Simulation summary

An In atom (neighbours O at 2.12, 2.12, 2.27, 2.40 and 2.46 Å; H at 1.75 Å; nearest metal In at 3.23 Å; 1.75 Å from the defect) at an O vacancy holding one H (charge -1; as H on metal; the missing O was bonded to 2 In and 1 Ga; nearest metals Ga at 1.5 Å, In at 1.8 Å, In at 2.3 Å, Zn at 3.1 Å and Zn at 3.2 Å) in amorphous InGaZnO4 (cooled at 3 K/ps) was studied in LAK ΔSCF on r²SCAN geometries (remark: not checked against measurements; a learned potential made the glass; it may ionize in a larger cell; metals trap two of the electrons, and in HSE06 such forms are almost never as stable as charge +1; without the cell's charged background, about 0.2 eV higher per unit of positive charge), where its ΔEB(In 3d) with respect to the pristine-film In average equals -0.57 eV.